Calculated properties

| formula | space group | theory | remark | result | experimental value |
|---|---|---|---|---|---|
| Ru (0001) in contact with Ta2O5 (110) | - | r2SCAN+rVV10 with HSE06 band edges | - | electron injection barrier 1.88 eV | - |
| GaS on ZnPS3 | - | r2SCAN+rVV10 with HSE06 band edges | this method failed a lab check: barrier for holes | E_v(ZnPS3) - E_v(GaS) 0.0745 eV | - |
| Rh (111) [Fm-3m]/BAsO4 (100) [I-4] interface, lattice match 2 | - | r2SCAN+rVV10 | this method failed a lab check: work of separation | interface separation energy 0.460 J/m² | - |
| ZnV2O6 (201) [C2/m]/LiCl (100) [Fm-3m] interface, lattice match 2 | - | r2SCAN+rVV10 | - | interface separation energy 0.300 J/m²; minimum interfacial distance 1.96 Å; interface dipole Δ 0.647 eV | - |
| AlGaSb2 (110) contacted by Er | - | r2SCAN with HSE06 band edges | this method failed a lab check: a barrier's change between two contacts on one III–V crystal; this method failed a lab check: a barrier's change between two nitrides or other such compounds on Si or Ge; 4f levels left out | electron injection barrier 0.244 eV; hole injection barrier 0.604 eV | - |
| Fd-3m MgCu2(111) on P63mc CdSe(10-10) | - | r2SCAN+rVV10 | this method failed a lab check: work of separation | interface separation energy 1.25 J/m² | - |
| MoO2 (100) [P42/mnm]/PrOI (001) [P4/nmm] interface | - | r2SCAN+rVV10 | this method failed a lab check: work of separation | interface separation energy 0.176 J/m² | - |
| Hf (0001) [P63/mmc] deposited on AlInN2 (010) [Pmc21] [wurtzite (10-10)] | - | r2SCAN+rVV10 with HSE06 band edges | this method failed a lab check: a barrier's change between two metals on one substrate | electron injection barrier 0.740 eV; hole injection barrier 1.78 eV | - |
| ZrS3/WSe2 bilayer | - | r2SCAN+rVV10 | - | adhesion energy 17.3 meV/Å^2; interlayer distance 3.48 Å; interface dipole Δ 0.0101 eV | - |
| Cu3Au (100) [Pm-3m]/ScN (100) [Fm-3m] interface | - | r2SCAN+rVV10 | this method failed a lab check: work of separation | interface separation energy 1.87 J/m² | - |
| PtTi/a-HfO2 gate stack | - | r2SCAN with HSE06 band edges | a learned potential made the glass; doubtful | hole injection barrier 4.09 eV | - |
| Zr6C5 | #12 | r2SCAN meta-GGA | - | W_ad on α-Al2O3(0001) (r2SCAN) 1.85 J/m²; r2SCAN interface energy with α-Al2O3(0001) 2.56 J/m²; wetting ratio on sapphire(0001) (r2SCAN) 0.37 | - |
| AlCu4(211) surface | #198 | r2SCAN meta-GGA | - | E_surf 1.8 J/m² | - |
| phosphorene/Bi2Te2S bilayer | - | r2SCAN+rVV10 with HSE06 band edges | this method failed a lab check: barrier for holes | E_v(Bi2Te2S) - E_v(phosphorene) -0.282 eV | - |
| RuO2 (100) [P42/mnm]/RbAgO (101) [I4/mmm] interface | - | r2SCAN+rVV10 | - | minimum interfacial distance 2.69 Å; interface dipole Δ 3.05 eV | - |
| Ag (100) [Fm-3m]/BaO (100) [Fm-3m] interface, lattice match 2 | - | r2SCAN+rVV10 | this method failed a lab check: work of separation | interface separation energy 0.729 J/m² | - |
| Mg2Ge (110) [Fm-3m]/MgO (100) [Fm-3m] heterostructure | - | r2SCAN+rVV10 with HSE06 band edges | - | E_v(Mg2Ge) - E_v(MgO) 3.49 eV; E_c(Mg2Ge) - E_c(MgO) -2.78 eV | - |
| Co3Pb/a-ZrO2 gate stack | - | r2SCAN meta-GGA | a learned potential made the glass; this method failed a lab check: effective work function on HfO₂ | effective workfunction Φ_eff 4.33 eV | - |
| Cr (110) in contact with Ca-terminated CaZrO3 (010) | - | r2SCAN+rVV10 | this method failed a lab check: a work of adhesion's change between two substrates | work of interfacial separation per unit area 1.33 J/m²; work of adhesion (limited to the metal's work of cohesion) 1.33 J/m²; Young's contact angle 125 degrees | - |
| YSb on Si(111) | - | r2SCAN meta-GGA | - | interfacial energy γ 0.720 J/m² | - |
| ilmenite-type VCuO3 | #148 | r2SCAN meta-GGA | - | magnetic moment 0.0 μ_B/atom | - |
| Mo/a-ZrO2 gate stack | - | r2SCAN meta-GGA | a learned potential made the glass; this method failed a lab check: effective work function on HfO₂ | effective workfunction Φ_eff 4.07 eV | - |
| Pt3In/a-Al2O3 gate stack | - | r2SCAN with HSE06 band edges | a learned potential made the glass; doubtful | hole injection barrier 3.48 eV | - |
| AlOCl/HfSSe bilayer | - | r2SCAN+rVV10 with HSE06 band edges | - | E_c(AlOCl) - E_c(HfSSe) 3.42 eV | - |
| Al2Ti3O | #213 | r2SCAN meta-GGA | - | D_calc 4.35 g cm⁻³; formation energy ΔE_cp relative to the most competing phases -48 meV atom⁻¹; cohesive energy E_c 5.30 eV atom⁻¹; DOS(E_F) 0.37 per eV per atom | - |
| VN (100) [Fm-3m]/FeP2 (101) [Pnnm] interface | - | r2SCAN+rVV10 | - | minimum interfacial distance 2.08 Å; interface dipole Δ -1.30 eV | - |
| Cu (111) [Fm-3m]/RbLaO2 (0001) [R-3m] interface | - | r2SCAN+rVV10 | this method failed a lab check: work of separation | interface separation energy 0.427 J/m² | - |
| CoSi2 on Si(111) | - | r2SCAN with HSE06 band edges | - | electron injection barrier 0.452 eV; hole injection barrier 0.667 eV | CoSi2 on Si: Schottky barrier for electrons = 0.64 eV (film, (111) face, n-type, epitaxial single-crystal CoSi2, I-V), Schottky barrier for holes = 0.44 eV (single crystal, film, (111) face, epitaxial, 8-fold type B interface) |
| Al (100) [Fm-3m] deposited on Ba2NF (10-14) [R-3m] | - | r2SCAN+rVV10 with HSE06 band edges | this method failed a lab check: a barrier's change between two metals on one substrate | electron injection barrier 0.342 eV; hole injection barrier 1.50 eV | - |
| InGaN2 (010) [Pmc21] [wurtzite (10-10)]/NaLuS2 (10-14) [R-3m] interface | - | r2SCAN+rVV10 | - | interface separation energy 0.963 J/m²; minimum interfacial distance 2.25 Å; interface dipole Δ 0.394 eV | - |
| Li2Se (110) [Fm-3m]/Sr3SiO (100) [Pnma] heterostructure | - | r2SCAN+rVV10 with HSE06 band edges | - | E_v(Li2Se) - E_v(Sr3SiO) -2.72 eV; E_c(Li2Se) - E_c(Sr3SiO) 0.269 eV | - |
| ZrO2 (001) [P42/nmc]/Cu2ZnGeS4 (001) [I-42m] interface | - | r2SCAN+rVV10 | - | interface separation energy 0.913 J/m²; minimum interfacial distance 2.07 Å; interface dipole Δ -0.235 eV | - |